Computed values

At the DFT (r2SCAN) level, Ca2PdAl6 (P-3m1) shows a mean Bader charge (Ca) of 1.31 e, a mean Bader charge (Pd) of -2.59 e and a mean Bader charge (Al) of -0.01 e. At the DFT (r2SCAN) level, NbFe<sub>3</sub>Al<sub>2</sub> (C2/m, no. 12) shows a states at the Fermi level of 0.62 per eV per atom.